RPBE run on a regular Si-N bond near the interface of nitrided SiO2 on Si(110), 0.2 Å into the amorphous SiO2 from interface 1, total charge 0, reaction: Si-N + H2 → Si-H + H-N (remark: one path at one site in one model; may include a change elsewhere in the stack; not checked against measurements) finished: forward barrier = 1.00 eV, reverse barrier = 1.74 eV, reaction energy (final less initial state) = -0.75 eV